DFT results

formula; symmetry; case; method; remark; result
MgZn6Se5Te2; R3m; neutral Zn vacancy (site 2 of 6), 42-atom cell; DFT (r2SCAN); -; "average outward movement of the atoms coordinating the defect site -0.222 Å; maximum change in position of a host atom 0.236 Å"
Ga4BAs4Sb; R3m; neutral Sb-on-As antisite (site 3 of 4), 40-atom cell; DFT (r2SCAN); -; "average outward movement of the atoms coordinating the defect site 0.116 Å; maximum change in position of a host atom 0.133 Å"
TiV2MoO10; P4; neutral V vacancy, 28-atom cell; DFT (r2SCAN); doubtful: the result may have an error that comes from the set-up or the analysis; average outward movement of the atoms coordinating the defect site -0.193 Å
Hf4CuGaC2; P-6m2; neutral Hf vacancy (site 1 of 2), 32-atom cell; DFT (r2SCAN); -; "average outward movement of the atoms coordinating the defect site 0.145 Å; maximum change in position of a host atom 0.309 Å"
In4Al3As4Sb3; Imm2; neutral Sb-on-As antisite (site 1 of 4), 28-atom cell; DFT (r2SCAN); -; "average outward movement of the atoms coordinating the defect site 0.132 Å; maximum change in position of a host atom 0.153 Å"
Nb4InSiC2; P-6m2; neutral Nb vacancy (site 2 of 2), 32-atom cell; DFT (r2SCAN); -; "average outward movement of the atoms coordinating the defect site 0.021 Å; maximum change in position of a host atom 0.123 Å"
VGeO4; I-4; neutral vanadium vacancy, 30-atom cell; DFT (r2SCAN); -; "average outward movement of the atoms coordinating the defect site 0.394 Å; maximum change in position of a host atom 0.850 Å"
Ca4RhAg3; R-3m; neutral Ca vacancy (next to 5 Ag, 6 Ca and 3 Rh), 32-atom cell; DFT (r2SCAN); -; "average outward movement of the atoms coordinating the defect site -0.332 Å; maximum change in position of a host atom 3.138 Å"